Computed values

Within DFT (PBE), NaLiCu<sub>2</sub>TiSe<sub>4</sub> (space group P-42m, tetragonal) (remark: doubtful) is found to have a harmonic mean of the directional hole effective masses of 0.702 m0.
Within DFT (PBEsol), the (010) face of WMo<sub>3</sub> (space group Cmmm, orthorhombic) (11.1 Å slab) (remark: doubtful) is found to have an electronic density of states near the Fermi level (within about 0.2 eV) of 0.719 states/eV per atom.